DFT results

According to ωB97X-D3(BJ), the gas-phase protolysis MoH(NH2)Cp2 + NH3 → Mo(NH2)2Cp2 + H2 has an entropy change from separated reactants to the transition state on the singlet potential energy surface at 298 K and 1 bar of -146.0 J/(mol K) and a ΔZPVE from the separated reactants to the singlet TS of -7.3 kJ mol⁻¹.

According to ωB97X-D3(BJ), the gas-phase protolysis WO2(OH)Cl + H2O → WO2(OH)2 + HCl has an entropy change from separated reactants to the transition state on the singlet potential energy surface at 298 K and 1 bar of -154.5 J/(mol K) and a ΔZPVE from the separated reactants to the singlet TS of -4.6 kJ mol⁻¹.

According to ωB97X-D3(BJ), the gas-phase protolysis GaFI2 + HI → GaI3 + HF has an entropy change from separated reactants to the transition state on the singlet potential energy surface at 298 K and 1 bar of -149.2 J/(mol K) and a ΔZPVE from the separated reactants to the singlet TS of 0.2 kJ mol⁻¹.

At the ωB97X-D3(BJ) level, the gas-phase protolysis NbH3Cp2 + N2H4 → NbH3(NH2NH)Cp + CpH shows an entropy change from separated reactants to the transition state on the singlet potential energy surface at 298 K and 1 bar of -167.2 J/(mol K) and a ΔZPVE from the separated reactants to the singlet TS of -8.7 kJ mol⁻¹.

At the ωB97X-D3(BJ) level, the gas-phase oxidative addition Ru(cod)(CO)2 + H2O → RuH(cod)(OH)(CO)2 (cod: 1,5-cyclooctadiene) shows an entropy change from separated reactants to the transition state on the singlet potential energy surface at 298 K and 1 bar of -162.1 J/(mol K) and a ΔZPVE from the separated reactants to the singlet TS of 0.0 kJ mol⁻¹.

According to ωB97X-D3(BJ), the gas-phase formation of Pt(NH2NH)F5 and HF from PtF6 and N2H4 by protonolysis has a ΔS_act at 298 K and 1 bar (triplet PES, separated reactants as reference) of -125.3 J/(mol K) and a zero-point energy contribution to the activation enthalpy relative to the separated reactants on the triplet pathway of -3.6 kJ mol⁻¹.

According to PBE0-D3(BJ), the gas-phase reaction AlMe2(StBu) → AlMe2(SH) + Me2C=CH2 (remark: not checked against measurements) has a one-step activation entropy at 298 K and 1 bar of 31 J/(mol K).

According to ωB97X-D3(BJ), the gas-phase abstraction Cu(P(CH3)3)Cp + CH3 → Cu(P(CH2)(CH3)2)Cp + CH4 has a ΔS‡(298 K, 1 bar) relative to separated reactants on the doublet surface of -135.7 J/(mol K) and a zero-point energy of the doublet transition state relative to the separated reactants of -2.8 kJ mol⁻¹.

According to ωB97X-D3(BJ), the silyl-transfer reaction Ta(CH3O)5 + Si2H6 → Ta(CH3O)4(SiH3) + SiH3OCH3 in the gas phase has an entropy change from separated reactants to the transition state on the singlet potential energy surface at 298 K and 1 bar of -193.7 J/(mol K) and a ΔZPVE from the separated reactants to the singlet TS of 8.7 kJ mol⁻¹.

According to ωB97X-D3(BJ), the gas-phase formation of Ta(CH3O)3Br2 and HBr from Ta(CH3O)2Br3 and CH3OH by protonolysis has an entropy change from separated reactants to the transition state on the singlet potential energy surface at 298 K and 1 bar of -169.6 J/(mol K) and a ΔZPVE from the separated reactants to the singlet TS of -8.5 kJ mol⁻¹.

According to ωB97X-D3(BJ), the gas-phase ligand exchange Ti(CH3)2Cp2 + Si2H6 → TiH(CH3)Cp2 + CH3SiH2SiH3 has an entropy change from separated reactants to the transition state on the singlet potential energy surface at 298 K and 1 bar of -189.6 J/(mol K) and a ΔZPVE from the separated reactants to the singlet TS of 12.6 kJ mol⁻¹.

According to ωB97X-D3(BJ), the gas-phase ligand exchange SiHCl2CH3 + Al(CH3)3 → SiCl2(CH3)2 + AlH(CH3)2 has an entropy change from separated reactants to the transition state on the singlet potential energy surface at 298 K and 1 bar of -198.0 J/(mol K) and a ΔZPVE from the separated reactants to the singlet TS of 11.6 kJ mol⁻¹.

At the ωB97X-D3(BJ) level, the gas-phase addition Ir(Me-amd)(CO)2 + CH3CH2I = Ir(Me-amd)(C2H5)I(CO)2 (Me-amd: N,N'-dimethylacetamidinate) shows an entropy change from separated reactants to the transition state on the singlet potential energy surface at 298 K and 1 bar of -183.5 J/(mol K) and a ΔZPVE from the separated reactants to the singlet TS of -1.3 kJ mol⁻¹.

According to ωB97X-D3(BJ), gas-phase ligand exchange between MoF5 and SiH2I2 to form MoF4I and SiH2FI has a ΔS‡(298 K, 1 bar) relative to separated reactants on the doublet surface of -186.1 J/(mol K) and a zero-point energy of the doublet transition state relative to the separated reactants of 4.5 kJ mol⁻¹.

At the ωB97X-D3(BJ) level, the formation of Si(CH2)(CH3)3 and HCl from Si(CH3)4 and a free Cl atom via gas-phase abstraction shows a ΔS‡(298 K, 1 bar) relative to separated reactants on the doublet surface of -96.1 J/(mol K) and a zero-point energy of the doublet transition state relative to the separated reactants of -18.1 kJ mol⁻¹.

According to ωB97X-D3(BJ), the gas-phase formation of Ga(CH3S)(CH3)2 and CH4 from Ga(CH3)3 and CH3SH by protonolysis has an entropy change from separated reactants to the transition state on the singlet potential energy surface at 298 K and 1 bar of -165.2 J/(mol K) and a ΔZPVE from the separated reactants to the singlet TS of 0.9 kJ mol⁻¹.